First-principles data

Within transition-state theory on r2SCAN+rVV10, the reaction SiHCl3(g) → SiCl3* + H* (dissociative adsorption) at two neighbouring rebonded atoms at a step's foot (bare Si and bare Si) on clean Si(001)-2×1 with rebonded SB steps (4.73 nm² cell) (remark: this method missed its lab check on barriers; a structure isn't fully relaxed; the steps were kept buckled, though a level form with spins is lower in some methods) is found to have a log10(rate/s⁻¹) per free site from the gas at 1 Torr, 400 °C of 3.9, a log10(rate/s⁻¹) per free site from the gas at 1 Torr, 600 °C of 3.4, a log10(rate/s⁻¹) per free site from the gas at 1 Torr, 800 °C of 3.1, a log10(rate/s⁻¹) per free site from the gas at 1 Torr, 1000 °C of 3.0, a lg(k/s⁻¹), adsorbed state → TS, at 400 °C of 11.6 and a lg(k/s⁻¹), adsorbed state → TS, at 600 °C of 11.7.

Within transition-state theory on RPBE//r2SCAN+rVV10, the reaction O-HfI3* + NH3 → O-HfI2(NH2)* + HI (co-reactant's ligand exchange; following O-H* + HfI4 → O-HfI3* + HI; the grafted Hf is bonded to one O and one OH of the surface) on hydroxylated α-cristobalite SiO2(101) with 4.9 single silanols per nm² (lateral cell area of 1.63 nm²) (remark: r2SCAN+rVV10 missed its lab check on barriers; a lower path may exist; the products lie above the transition state) is found to have a log10(rate/s⁻¹) per free site from the gas at 1 Torr, 200 °C of -7.4, a log10(rate/s⁻¹) per free site from the gas at 1 Torr, 300 °C of -5.9, a log10(rate/s⁻¹) per free site from the gas at 1 Torr, 400 °C of -4.7, a lg(k/s⁻¹), adsorbed state → TS, at 100 °C of -7.2, a lg(k/s⁻¹), adsorbed state → TS, at 200 °C of -3.1 and a lg(k/s⁻¹), adsorbed state → TS, at 300 °C of -0.3.

Within transition-state theory on rev-vdW-DF2//r2SCAN+rVV10, the etch step (*Ge)(*Si)Si(OH)2 + H2O(g) → (*Ge)Si(OH)3 + *SiH (H2O breaking the Si-Si back bond; once the site has reacted with 1 H2O) on (100)-oriented Si0.5Ge0.5 with a 2×1 surface whose dimer atoms each carry one H (at the Si that starts bonded to O at 1.64, O at 1.65, Si at 2.36 and Ge at 2.41 Å, whose 2.36 Å bond breaks, 1.22 nm² cell) (remark: r2SCAN+rVV10 missed its lab check on barriers; one random arrangement of the alloy) is found to have a log10(r/s⁻¹) for barrier crossing per vacant site from the gas at 1 Torr and 25 °C of -12.7, a log10(r/s⁻¹) for barrier crossing per vacant site from the gas at 1 Torr and 250 °C of -6.5, a log10(r/s⁻¹) for barrier crossing per vacant site from the gas at 1 Torr and 600 °C of -3.1, a log₁₀[k(25 °C)/s⁻¹] for reaction from the adsorbed complex of -9.3, a log₁₀[k(250 °C)/s⁻¹] for reaction from the adsorbed complex of -0.3 and a log₁₀[k(600 °C)/s⁻¹] for reaction from the adsorbed complex of 4.5.